DFT results

Within PBEsol, Sn2InAu (P4/mmm) is found to have a formation enthalpy of -0.07 eV per atom. BaHOBr (P63mc) was studied in PBEsol, where its formation enthalpy equals -2.10 eV per atom. Within TPSS, ZnCa2SSe2 (Cmc2_1) (remark: doubtful: it includes the strain energy of another functional's geometry) is found to have a formation enthalpy of -1.55 eV per atom. BiSO (I4/mmm) was studied in optB88-vdW, where its formation enthalpy equals -0.98 eV per atom. GaCa3N (Pm-3m) was studied in r2SCAN, where its formation enthalpy equals -0.71 eV per atom. AlSrCsI6 (P312) was studied in PBEsol, where its formation enthalpy equals -1.37 eV per atom. Within optB88-vdW, Ba2PbF6 (Immm) (remark: doubtful: it includes the strain energy of another functional's geometry) is found to have a formation enthalpy of -3.61 eV per atom. Within PBEsol, Pd2CaPSi (I4mm) is found to have a formation enthalpy of -0.92 eV per atom.